Simulation summary

alpha-GeTe (R3m), (11-20) surface, 6.3 Å film by RPBE -> surface energy γ 0.26 J/m^2
B1 YSe(001) slab, d_slab = 8.5 Å by DFT (PBE) (remark: doubtful: it includes the strain energy of another functional's geometry) -> surface energy γ 0.39 J/m^2
tetragonal W₂MoSi₆(110) slab (I4/mmm), d_slab = 6.8 Å by PET-OMat-S (machine-learned potential) -> surface energy γ 2.06 J/m^2
lautite (CuAsS), (001)-oriented surface, d_slab = 10.7 Å by DFT-LDA (remark: doubtful: it includes the strain energy of another functional's geometry) -> surface energy γ 1.29 J/m^2
monoclinic FeTi₂S₄(001) slab (C2/m), d_slab = 10.0 Å by DFT-LDA (remark: doubtful) -> surface energy γ 1.91 J/m^2
GaP(110) slab, d_slab = 5.8 Å by WC -> surface energy γ 0.92 J/m^2; vs observed: surface energy 1.9 J/m² (zinc-blende, (110) face)
B2 FeRh(110) slab (Pm-3m), d_slab = 10.5 Å by SevenNet-0 (machine-learned potential) -> surface energy γ 1.48 J/m^2
rhombohedral LiOsO₃(11-20) slab (R-3c), d_slab = 10.2 Å by MACE-MPA-0 (machine-learned potential) -> surface energy γ 1.26 J/m^2
α-cristobalite SiO₂(001) slab, d_slab = 7.0 Å by Vashishta (force field) -> surface energy γ 0.32 J/m^2; vs observed: SiO2 (amorphous, fused silica): mean surface energy 0.3 J/m² (approximate, solid-vapour)
trigonal NbSiC₂(11-20) slab (P3m1), d_slab = 4.8 Å by DFT (PBE) -> surface energy γ 1.78 J/m^2
alpha-Ta(110) slab, d_slab = 13.9 Å by r2SCAN meta-GGA -> surface energy γ 2.53 J/m^2; vs observed: Ta (bcc, Im-3m): mean surface energy 2.8 J/m²
monoclinic TiGeSi(001) slab (P2/c), d_slab = 12.1 Å by DFT-LDA (remark: doubtful: it includes the strain energy of another functional's geometry) -> surface energy γ 2.02 J/m^2
monoclinic ordered Sc₀.₈Ga₀.₂N(110) slab (C2/m), d_slab = 8.9 Å by PET-OMat-S (machine-learned potential) -> surface energy γ 2.34 J/m^2
AuCu3-type ScIn₃(111) slab, d_slab = 10.3 Å by PW91 (remark: doubtful: it includes the strain energy of another functional's geometry) -> surface energy γ 0.53 J/m^2
MoRuN2 (P63/mmc), (11-20) surface, 5.8 Å film by PW91 (remark: doubtful: it includes the strain energy of another functional's geometry) -> surface energy γ 1.77 J/m^2
AlAs(110) slab, d_slab = 6.1 Å by PW91 (remark: doubtful: it includes the strain energy of another functional's geometry) -> surface energy γ 0.77 J/m^2
rhombohedral ordered K₂Se₀.₅Te₀.₅(11-20) slab (R-3m), d_slab = 8.3 Å by MACE-MPA-0 (machine-learned potential) -> surface energy γ 0.25 J/m^2
AlB2-type ScB₂(10-11) slab, d_slab = 10.7 Å by MACE-MPA-0 (machine-learned potential) -> surface energy γ 2.38 J/m^2
IrO2 (P42/mnm), (100) surface, 4.5 Å film by DFT (PBE) (remark: doubtful: it includes the strain energy of another functional's geometry) -> surface energy γ 1.73 J/m^2
rhombohedral ordered Sn₀.₂₅Si₀.₇₅C(11-20) slab (R3m), d_slab = 6.4 Å by DFT (PBE) -> surface energy γ 2.07 J/m^2
ZnSn2O5 (Cmcm), (001) surface, 10.3 Å film by DFT (PBE) (remark: doubtful: it includes the strain energy of another functional's geometry) -> surface energy γ 1.45 J/m^2
monoclinic AlPO₄(001) slab (P2₁), d_slab = 13.5 Å by DFT (PBE) -> surface energy γ 0.87 J/m^2
trigonal MgCdZnO₃(11-20) slab (P3m1), d_slab = 4.7 Å by DFT-LDA (remark: doubtful: it includes the strain energy of another functional's geometry) -> surface energy γ 1.59 J/m^2
hexagonal Li₂MgPb(0001) slab (P6₃/mmc), d_slab = 4.3 Å by RPBE -> surface energy γ 0.33 J/m^2
orthorhombic ordered Sn₀.₅Si₀.₅O₂(010) slab (Cmmm), d_slab = 9.6 Å by PW91 (remark: doubtful: it includes the strain energy of another functional's geometry) -> surface energy γ 1.21 J/m^2
fluorite-type LuH₂(110) slab, d_slab = 7.1 Å by DFT (PBE) -> surface energy γ 1.24 J/m^2
orthorhombic Hf₂NbN₃(001) slab (Cmcm), d_slab = 6.7 Å by DFT (PBEsol) -> surface energy γ 1.69 J/m^2
trigonal Cu₂HfP₂(0001) slab (P-3m1), d_slab = 18.2 Å by RPBE (remark: doubtful: it includes the strain energy of another functional's geometry) -> surface energy γ 0.62 J/m^2
hexagonal GaVC₂(10-10) slab (P6₃mc), d_slab = 8.6 Å by MACE-MPA-0 (machine-learned potential) -> surface energy γ 1.46 J/m^2
orthorhombic WMo₂(010) slab (Fmmm), d_slab = 6.7 Å by MACE-MPA-0 (machine-learned potential) -> surface energy γ 2.96 J/m^2
monoclinic MgSiO₃(100) slab (C2/m), d_slab = 15.5 Å by MACE-MPA-0 (machine-learned potential) -> surface energy γ 0.86 J/m^2
wolframite-type ScTaO₄(001) slab, d_slab = 7.7 Å by SevenNet-0+D3(BJ) (machine-learned potential) -> surface energy γ 1.60 J/m^2